Compound	Case	Functional	Remark	Electric quadrupole coupling constant C_Q of the O-17 nucleus [MHz]
amorphous InGaZnO4 (cooled at 270 K/ps)	O atom (bonded to 3 Ga at 1.85 to 2.02 Å), defect-free, quenched sample 4	HSE06 on r2SCAN geometries	such values missed their lab check; a learned potential made the glass	4.70